Calculated properties

Crystal, System, Functional, Remark, Result
"GaN:Zn,Zr (16.7 and 16.7 cat%, respectively), layered hexagonal structure with the layers fixed flat", "0% biaxial strain relative to the wurtzite phase's (0001) plane, one Ga32Zn8Zr8N48 SQS cell", HSE06 on r2SCAN+rVV10 geometries, this method missed its lab check, computed energy band gap (counting any defect levels) 2.62 eV
"(Bi, Ta) co-doped rutile TiO2 with 1 Bi and 1 Ta on Ti sites in 16 formula units", "most favorable arrangement found, P1 symmetry, no external stress", DD-PBE0 on r2SCAN+rVV10 geometries, not checked against measurements; the rutile cell can't hold a distortion that may lower it, computed energy band gap 2.22 eV
"AlN:Ca,Zr (16.7 and 16.7 cat%, respectively), layered hexagonal structure with the layers fixed flat", "0% biaxial strain relative to the wurtzite phase's (0001) plane, one Al32Ca8Zr8N48 SQS cell", r²SCAN, the same calculation in HSE06 missed its lab check, computed energy band gap (counting any defect levels) 1.09 eV
one-layer CuAlP2S6 sheet adopting the CuInP2S6 structure, "relaxed from a polar start, dipole up", PBEsol with spin-orbit coupling, not checked against measurements; another form is lower than the polar one, computed energy band gap 2.21 eV
a bilayer of HfSSe (S-Hf-Se from the bottom) on HfS2 in AbC BcA stacking, "sites lettered from the bottom, anions in capitals, strained to a common lattice", r2SCAN+rVV10, not checked against measurements, computed energy band gap 0.86 eV
nonpolar orthorhombic Pbcn polymorph of HfO2 at an Gd cation fraction of 6.25% and a compensating O-vacancy site fraction of 1.56%, "coherent with the (111) plane of the polar phase at +3% biaxial strain, in its own most stable orientation, one SQS supercell (Hf30Gd2O63)", HSE06 on r2SCAN+rVV10 geometries, not checked against measurements; 4f levels left out, computed energy band gap (counting any defect levels) 5.08 eV
monoclinic P21/c ZrO2 with 18.8% cation-site Pr doping and 4.69% of O sites vacant for charge compensation, "zero stress, one Zr26Pr6O61 special quasirandom structure (SQS)", HSE06 on r2SCAN+rVV10 geometries, not checked against measurements; 4f levels left out, computed energy band gap (counting any defect levels) 5.32 eV
polar orthorhombic (Pca21) HfO2 with Ba on 6.25% of the cation sites and compensating vacancies on 3.12% of the O sites, "clamped to the polar phase's (111) plane at -2% biaxial strain, in its own lowest orientation, one quasi-random Hf30Ba2O62 cell", HSE06 on r2SCAN+rVV10 geometries, not checked against measurements, computed energy band gap (counting any defect levels) 5.46 eV
tetragonal (P42/nmc) Hf0.25Zr0.75O2:Al with Al at a cation-site fraction of 12.5% and compensating V_O at an O-site fraction of 3.12%, "zero stress, one Zr21Hf7Al4O62 special quasirandom structure (SQS)", HSE06, "not checked against measurements; the tetragonal cell is distorted, and is tetragonal only on average", computed energy band gap (counting any defect levels) 5.51 eV
Nd-doped polar orthorhombic HfO2 (Pca2₁) with Nd on 6.25% of cation sites and charge-compensating vacancies on 1.56% of O sites, "coherent with the (111) plane of the polar phase at -2% biaxial strain, in its own most stable orientation, one SQS supercell (Hf30Nd2O63)", r2SCAN+rVV10, not checked against measurements; 4f levels left out, computed energy band gap (counting any defect levels) 4.15 eV
Zn/Ti co-substituted wurtzite AlN with cation-site fractions of 8.33% Zn and 8.33% Ti, "(0001) film, -1% biaxial strain, one Al40Zn4Ti4N48 SQS, lowest-barrier unconstrained switching path found, 48 f.u.", HSE06 on r2SCAN+rVV10 geometries, -, computed energy band gap (at the transition state) 2.76 eV
Ba-site-substituted BaZrO3 in the perovskite structure (1 Mg per 8 f.u.), "stress-free, space group Amm2", DD-PBE0 on r2SCAN+rVV10 geometries, not checked against measurements, computed energy band gap 5.32 eV
polar orthorhombic (Pca21) ZrO2 with Y on 6.25% of the cation sites and V on 6.25% of the cation sites, "no applied stress, one quasirandom Zr28Y2V2O64 supercell, single-domain homogeneous reversal, Pbcm-mediated, O crossing from one side of the cation planes to the other", HSE06 on r2SCAN+rVV10 geometries, -, computed energy band gap (at the transition state) 3.27 eV
tetragonal (P42/nmc) HfO2:La with La at a cation-site fraction of 6.25% and compensating V_O at an O-site fraction of 1.56%, "coherent with the (111) plane of the polar phase at 0% biaxial strain, in its own most stable orientation, one SQS supercell (Hf30La2O63)", GGA-PBEsol, "not checked against measurements; the tetragonal cell is distorted, and is tetragonal only on average", computed energy band gap (counting any defect levels) 4.15 eV
polar orthorhombic (Pca21) Hf0.5Zr0.5O2 with Be on 3.12% of the cation sites and compensating vacancies on 1.56% of the O sites, "(001) film at +2% biaxial strain, one quasi-random Zr16Hf15BeO63 cell, uniform polarization reversal with oxygen crossing the cation planes, through Pbcm", HSE06 on r2SCAN+rVV10 geometries, -, computed energy band gap (at the transition state) 4.87 eV
Mg/Si co-substituted wurtzite AlN with cation-site fractions of 16.7% Mg and 16.7% Si, "(0001) film, +2% biaxial strain, one Al32Mg8Si8N48 SQS, lowest-barrier unconstrained switching path found, 48 f.u.", HSE06 on r2SCAN+rVV10 geometries, -, computed energy band gap (at the transition state) 4.02 eV